[PW91] TiCoGe2Si2 (R3m): volume = 15.9 Å³/atom
[PBE] ScInN2 (R-3m, #166): volume = 12.3 Å³/atom